DFT results

With HSE06//r2SCAN+rVV10, we obtain for originally adsorbate-free Si(100) with buckled dimer rows in p(2×2) order, with 5.1 HF nm⁻² added by adsorption (1.18 nm² cell) (remark: a rebuilt layer, which a real surface needn't reach; r2SCAN+rVV10 missed its lab check on level shifts) a HOMO level of the slab relative to vacuum of -6.08 eV and an absolute conduction band edge energy of the slab (vacuum scale) of -4.25 eV.

Calculations on gaseous GeMe3(SiCl3) (name: trimethyl(trichlorosilyl)germane) with ωB97M-V//ωB97X-D3(BJ) yield an energy of the relaxed cation relative to the cation at the neutral geometry of -0.82 eV.